DFT results

compound & space group & system & functional & result \\
\hline
Ti & P63/mmc & Rh on Ti's site & DFT-r2SCAN & magnetic moment of Rh 0 μB; relaxation volume -6.1 Å³; shortest Rh-Ti distance 2.79 Å \\
Hf & P63/mmc & Rh migration by the interstitial mechanism & DFT-r2SCAN & magnetic moment of Rh (at the transition state) 0 μB; relaxation volume (at the transition state) 19.2 Å³; shortest Rh-Hf distance (at the transition state) 2.39 Å \\